First-principles data

When O_i diffusion in MoSi2 (space group I4/mmm) ((001) in-plane diffusion, highest-lying saddle configuration, oxygen neighboured by 2 Si and 1 Mo) is calculated with r2SCAN (remark: rough, from a coarse k-mesh), the relaxation volume is 11.1 Å^3.

When the gas-phase abstraction Rh(MeCp)(chd) + F → Rh(cyclo[CH2CHCHCHCHCH])(MeCp) + HF (chd: 1,3-cyclohexadiene) is calculated with transition-state theory with Eckart tunneling on r2SCAN-D4//ωB97X-D3(BJ) (remark: not checked against measurements; in ωB97M-V at 300 °C it's limited by collisions, so only an upper bound; overstated, as the saddle lies below the reactants), the common logarithm of the high-pressure limiting rate coefficient in cm³ molecule⁻¹ s⁻¹ at 100 °C is -9.3, the common logarithm of the high-pressure limiting rate coefficient in cm³ molecule⁻¹ s⁻¹ at 200 °C is -9.2, the common logarithm of the high-pressure limiting rate coefficient in cm³ molecule⁻¹ s⁻¹ at 300 °C is -9.2 and the common logarithm of the high-pressure limiting rate coefficient in cm³ molecule⁻¹ s⁻¹ at 400 °C is -9.2.

When Hf at the Ga position neighboring a native O interstitial in monoclinic Ga2O3 (charge -1, on the Ga site with 6 O at 1.94 to 2.07 Å, atom: Ga with 5 O at 1.89 to 1.91 Å, 1.9 Å from the defect) is calculated with r2SCAN ΔSCF (remark: such values missed their lab check, which had only other elements), the Ga 2p XPS chemical shift vs. the equivalent site in the defect-free crystal is -0.96 eV, the Ga 2p core-level binding energy shift relative to the average over Ga sites in the perfect crystal is -0.91 eV, the initial-state component of the gallium 2p XPS chemical shift, referenced to the same crystallographic site in the defect-free host is -0.95 eV and the screening contribution to the Ga 2p binding-energy shift with respect to the corresponding site in the pristine crystal is -0.01 eV.

We ran ωB97M-V/SMD//B3LYP-D4 with 12 explicit outer waters on the dissociation of aqueous [Sc(C2HO4)(H2O)5]²⁺ into [Sc(C2O4)(H2O)5]⁺ and H⁺ (ligand, in any protonation state: oxalate) (remark: this method missed its lab check; the method's mean absolute error on like measurements is 1.6 log units) and found that its pKa (25 °C) is -2.0 and its ΔG° of reaction at 25 °C is -11.2 kJ mol⁻¹.

We ran r2SCAN + Kubo-Greenwood on PBEsol geometries on the amorphous phase of Ti30Si45N25 (quenched from the liquid, stationary atoms) (remark: this method missed its lab check on glasses; glasses richer in Si come out far too low; quenched so fast that a real film may be bonded otherwise; a learned potential made the glass) and found that its residual electrical resistivity ρ_res is 225 μΩ cm.

When the gas-phase conversion of Ta(OH)2Cl3 to Ta(OH)3Cl2 via protonolysis by H2O with release of HCl is calculated with ωB97M-V//ωB97X-D3(BJ) (remark: this method missed its lab check on transition metals' reaction enthalpies), the ΔH_rxn at 298 K is -4.0 kJ mol⁻¹, the free enthalpy of reaction Δ_rG at 100 °C and 1 bar is -2.2 kJ mol⁻¹, the free enthalpy of reaction Δ_rG at 200 °C and 1 bar is -2.1 kJ mol⁻¹, the free enthalpy of reaction Δ_rG at 300 °C and 1 bar is -2.2 kJ mol⁻¹ and the free enthalpy of reaction Δ_rG at 400 °C and 1 bar is -2.4 kJ mol⁻¹.

When a Ga atom (bonded to 4 O; 3.37 Å from the defect) at an O vacancy (charge 0; the missing O was bonded to 3 Ga; nearest metals Ga at 1.5 Å, Ga at 1.7 Å, Ga at 2.4 Å, Ga at 3.1 Å and Ga at 3.4 Å) in amorphous ternary oxide containing gallium and zinc in a mole ratio of 5 to 1 is calculated with r2SCAN (remark: such values missed their lab check; a learned potential made the glass), the ⁷¹Ga NMR quadrupolar coupling parameter C_Q is -14.3 MHz and the quadrupolar asymmetry parameter η_Q is 0.50.

We ran transition-state theory with Eckart tunneling on ωB97M-V//ωB97X-D3(BJ) on the gas-phase silylation Mo(CH2CHCH2)Cp(CO)2 + Si2Cl6 → Mo(SiCl3)Cp(CO)2 + SiCl3CH2CHCH2 (remark: not checked against measurements) and found that its common logarithm of the high-pressure limiting rate coefficient in cm³ molecule⁻¹ s⁻¹ at 100 °C is -39.0, its common logarithm of the high-pressure limiting rate coefficient in cm³ molecule⁻¹ s⁻¹ at 200 °C is -34.2, its common logarithm of the high-pressure limiting rate coefficient in cm³ molecule⁻¹ s⁻¹ at 300 °C is -31.1 and its common logarithm of the high-pressure limiting rate coefficient in cm³ molecule⁻¹ s⁻¹ at 400 °C is -28.9.

When an O atom (neighbours Ga at 1.78 Å (which has 4 O), Zn at 1.89 Å (4 O), Zn at 1.96 Å (6 O); 3.32 Å from the defect) at an O vacancy (charge +2; the missing O was bonded to 1 Ga and 2 Zn; nearest metals Ga at 2.0 Å, Ga at 3.0 Å, Zn at 3.0 Å, Zn at 3.0 Å and Ga at 3.1 Å) in a-InGaZnO4 (cooling rate 270 K/ps) is calculated with LAK with a full core hole on r2SCAN geometries (remark: such values missed their lab check; a learned potential made the glass; includes a lasting rearrangement of the glass), the ΔE_onset (O K-edge XAS, relative to the same atom without the defect) is -0.10 eV and the O K-edge XAS centroid shift vs. the same atom in the defect-free structure is 0.15 eV.

When an ordered monolayer of the carboxylic acid C7HF5O2 (R-COOH → RCOO* + H*, R = pentafluorophenyl, H* on a surface anion) on rutile SnO2, clean (110) surface (coverage 1.86 molecules nm⁻², 2 per surface cell) is calculated with rev-vdW-DF2 (remark: this kind of calculation missed its lab check; sensitive to the slab's thickness; such tilts were far too large), the mean chain tilt from the substrate normal is 32.5 deg.

When the recoil ejection of Zn(SH) from the surface of zinc-blende ZnS(110), with one H2S for each top Zn, a third of them split into SH and H (1.22 nm² cell, 0 K, initial velocity along the outward normal given to the whole Zn(SH) unit, which is anchored by 3 Zn-S bonds and whose Zn sits 2.71 Å below the top atom) is calculated with r2SCAN, the mean length of its Zn-S bonds to the surface before the kick is 2.36 Å, the d_Zn–S (intragroup, before kick) is 2.29 Å, the d_S–H (intragroup, before kick) is 1.35 Å, the group Bader charge q_Bader before recoil is 0.40 e, the Bader effective charge of the struck zinc atom before momentum transfer is 0.92 e and the average net atomic charge (Bader) per S atom bonded to it before the recoil is applied is -0.79 e.

When Al on C's site next to Sn on C's site in C (space group Fd-3m) (charge 0, spin 1/2, about Cs symmetry, nucleus: Al with 9 C at 1.76 to 2.25 Å and 1 Sn at 2.32 Å, part of the defect, 1.76 Å from the atom with the most spin) is calculated with PBEsol on HSE06 geometries, the ²⁷Al nuclear quadrupole coupling constant (NQCC) is -12.7 MHz and the local spin population from Voronoi analysis is 0.025 electrons.

When an O atom (bonded to 2 In and 2 Zn at 2.07 to 2.24 Å) in amorphous ternary oxide containing indium and zinc in a mole ratio of 1 to 2 (quenched structure 3, no defects) is calculated with r2SCAN with semicore states (remark: such values missed their lab check; a learned potential made the glass), the ¹⁷O quadrupolar coupling constant C_Q is -1.81 MHz.

We ran HSE06 on an O vacancy with added N near the interface of amorphous HfO2 on amorphous In2O3 (5.4 Å into the amorphous HfO2 from interface 1) (remark: one site in one model; the passivant doesn't stay bonded at the defect) and found that its M_tot (spin) for charge state +5 is 0.00 μ_B, its shortest bond length of the N atom, to O, charge state +5 is 1.240 Å and its IAO charge of the N atom, charge state +5 is 0.36 e.

We ran r2SCAN+rVV10 on the band of the bend of SiH bonded to Ge and two Si (2 modes per cell) at the reacting site after the step SiH2Cl* → SiH* + HCl(g) (at two bonded surface atoms (Ge-SiH2Cl and Ge-H)) on otherwise H-covered Si(110) (1.3 nm² cell) (remark: not checked against measurements; the product may have lower forms) and found that its absolute IR intensity A per cell (E-field perpendicular to the surface) is 0.9 km/mol.

When an O atom (bonded to 2 In and 2 Zn; 2.52 Å from the defect) at an O vacancy holding one H (charge -1; as H on metal; the missing O was bonded to 1 In and 3 Zn; nearest metals Zn at 1.7 Å, In at 1.8 Å, Zn at 2.2 Å, Zn at 2.5 Å and Zn at 3.5 Å) in amorphous In-Ga-Zn oxide (In:Ga:Zn = 1:1:2) is calculated with r2SCAN (remark: not checked against measurements; a learned potential made the glass; it may ionize in a larger cell; metals trap two of the electrons, and in HSE06 such forms are almost never as stable as charge +1; without the cell's charged background, about 0.2 eV higher per unit of positive charge; with the core hole its sign may differ), the initial-state O 1s core-level binding energy shift relative to the O average in the defect-free film is -0.23 eV and the initial-state contribution to the O 1s binding energy shift, referenced to the same atom with no defect present is -0.05 eV.

When Be at the Zr position in m-ZrO2 (charge -2, C1 symmetry, atom: the defect's Be, with 3 O and 1 Zr as neighbours) is calculated with r2SCAN, the largest wavenumber from the one-atom partial Hessian (rest of the lattice frozen) is 892 cm⁻¹, the ν̃_E (intermediate-stiffness axis, all other atoms fixed) is 706 cm⁻¹ and the Einstein wavenumber along the softest principal axis (all other atoms fixed) is 491 cm⁻¹.

When Sc at the Hf position neighboring Si at the Hf position in monoclinic HfO2 (space group P2_1/c) (charge -2, spin 1/2, about C1 symmetry, nucleus: Hf with 7 O at 2.03 to 2.25 Å, 3.44 Å from the atom with the most spin) is calculated with PBEsol on HSE06 geometries, the local spin population from Voronoi analysis is 0.012 electrons.

When a freestanding (001) thin film (t = 1.11 nm) of Al3Hf (space group I4/mmm) (D0₂₂ phase, N = 5 layers, double-sided Al termination, 300 K, j ∥ [110]) is calculated with r2SCAN (remark: not checked against measurements), the ballistic conductance per unit width is 6.60 G₀/nm, the G_ballistic/A is 0.462 ×10¹⁵ S/m², the area-normalized ballistic conductance relative to bulk is 0.993 and the σ/σ_bulk (same constant τ) is 0.672.

When the gas-phase insertion Pt(MeCp)(CH3)3 + SiF2 → Pt(SiF2CH3)(MeCp)(CH3)2 is calculated with PW6B95-D3(BJ)//ωB97X-D3(BJ) (remark: the same calculation in ωB97M-V missed its lab check on transition metals' reaction enthalpies), the ΔH_rxn at 298 K is -284.0 kJ mol⁻¹.

When the reaction O-H* + ZrCl4 → O-ZrCl3* + HCl (first ligand exchange) on hydroxylated α-Al2O3(0001), with 5.1 terminal OH and 5.1 bridging OH per nm² (lateral cell size 1.37 nm²) is calculated with r2SCAN+rVV10 (remark: not checked against measurements), the final-state energy with the by-product desorbed, referenced to the isolated reactants is -0.63 eV, the ΔE (separated reactants → adsorbed products, before desorption) is -1.02 eV and the desorption energy of the gas-phase product is 0.39 eV.

We ran HISS on O-site vacancy in amorphous quaternary In–Ga–Zn–O, In:Ga:Zn = 4:1:1 (remark: a learned potential made the glass; not checked against measurements) and found that its standard deviation across samples of the long-range diffusion barrier starting from the lowest-energy site, charge +2 is 0.21 eV.

When the gas-phase conversion of GeCl2(OH)2 to GeCl(OH)3 via protonolysis by H2O with release of HCl is calculated with r2SCAN-D4//ωB97X-D3(BJ), the ΔH_rxn at 298 K is 25.4 kJ mol⁻¹.

When a 3-layer stack of α-In2Se3-type In2S3 (fourfold side down) in AbBcA BcCaB CaAbC stacking (stacking sequence read from the bottom up, capital letters denote anions) is calculated with rev-vdW-DF2 (remark: not checked against measurements; rough, as the gap is nearly or fully closed), the separation of the closest atomic planes of layers 1 and 2 (numbered bottom to top) is 2.854 Å and the separation of the closest atomic planes of layers 2 and 3 (numbered bottom to top) is 2.851 Å.

We ran HSE06 ΔSCF on r2SCAN+rVV10 geometries on a surface O atom (bonded to 2 Si, and to Hf of the adsorbate; 1.4 Å below the adsorbate-free surface's top heavy atom) beside intact adsorbed HfCl4 on low-cristobalite SiO2(101) covered with NH2 at an areal density of 4.9 nm⁻² (adsorption density 0.61 nm⁻²) (remark: its lab check passed, but had no case like this; one of several forms of this termination; the surface is metastable, as it has a lower form) and found that its O 1s core ionization energy (relative to the vacuum level of the surface with no adsorbate, calibrated using one experimental peak) is 537.07 eV and its O 1s BE shift from the substrate signal is 0.77 eV.

We ran r2SCAN-D4//ωB97X-D3(BJ) on the reactant complex of the gas-phase reaction Al(CH3CH(CH3)O)(CH3)2 + SiF(OSiH3)3 → Al(CH3CH(CH3)O)(CH3)F + Si(CH3)(OSiH3)3 (singlet; second reactant: a molecular model of a fluoride; surface modeled: silica) (remark: not checked against measurements) and found that its H_rel (298 K, separated reactants as zero) is -96.1 kJ mol⁻¹.

When ZnO (P63mc) with Y on 1.39% of the Zn sites (5.9×10²⁰ cm⁻³) (periodic array of neutral dopants, at the undoped r2SCAN lattice, no spin-orbit coupling) is calculated with r2SCAN (remark: not checked against measurements), the E_F − E_C (undoped host with the same number of electrons in jellium) is 0.872 eV.

We ran r2SCAN on Si on Hf's site next to Y on Hf's site in HfSiO4 (space group I41/amd) (charge -1) and found that its Bader charge of one O atom 1.2 Å from the defect center is -1.60 e, its Bader charge of one O atom 1.4 Å from the defect center is -1.60 e, its Bader charge of one Si atom 1.6 Å from the defect center is 3.18 e, its O Bader charge averaged over 2 atoms of the type with the lower signed value among 2 types 2.6 Å from the defect center is -1.58 e, its average Bader charge of 2 O atoms 2.6 Å from the defect center (higher-valued of 2 types at that distance) is -1.51 e and its Bader charge of one Si atom 2.8 Å from the defect center is 3.18 e.

We ran r2SCAN-D4//ωB97X-D3(BJ) on the gas-phase dissociative electron attachment e⁻ + Co(C2Me2)(CO)2(NO) → Co(C2Me2)(CO)2 + NO⁻ (C2Me2: 2-butyne) (remark: not checked against measurements) and found that its thermodynamic threshold energy at 0 K is 1.39 eV.

We ran HISS on the Ga vacancy plus 2 H near the interface of Al2SiO5 on GaN(0001) (3.5 Å deep in GaN, interface 1, Ga-face (0001) GaN/Al2SiO5) (remark: one site in one model; includes a wider rearrangement of the stack; a broken-symmetry spin state; not checked against measurements) and found that its passivation energy gain relative to 2 free H atoms (positive = bound), for charge +1 both with and without the added atoms is 8.28 eV.

When Ir at the Nb position in ferroelectric LiNbO3 is calculated with DD-RSH-CAM (remark: spin-orbit coupling matters here, and is left out; less sure for a partly filled d or f shell; a charge may not be stable), the (3+/2+) charge transition level above the VBM is 1.69 eV, the (3+/2+) charge transition level below the CBM is 4.50 eV, the (2+/+) charge transition level above the VBM is 1.94 eV, the (2+/+) charge transition level below the CBM is 4.26 eV, the (+/0) charge transition level above the VBM is 2.81 eV and the (+/0) charge transition level below the CBM is 3.38 eV.

When Mo at the Zn position in MgZnSe2 (space group P-4m2) (ordered alloy) is calculated with HSE06 (remark: less sure for a partly filled d or f shell; the host's gap may be too narrow), the (2+/+) charge transition level above the VBM is 0.90 eV, the (2+/+) charge transition level below the CBM is 2.04 eV, the (+/0) charge transition level above the VBM is 1.64 eV, the (+/0) charge transition level below the CBM is 1.30 eV, the (0/−) charge transition level above the VBM is 2.70 eV and the (0/−) charge transition level below the CBM is 0.24 eV.